With Boltzmann equation in r2SCAN+U, we obtain for Na4NiSb2O8 (space group P21/c) an off-diagonal share of the phonon thermal conductivity at 300 K in an r2SCAN+U BTE calculation of 26.00 % and a mean relative phonon linewidth at 300 K (r2SCAN+U) of 3.5 %. Calculations on Cu3VO6 (space group Cmc21) with Boltzmann equation in r2SCAN+U yield an off-diagonal share of the phonon thermal conductivity at 300 K in an r2SCAN+U BTE calculation of 33.42 % and a mean relative phonon linewidth at 300 K (r2SCAN+U) of 7.0 %.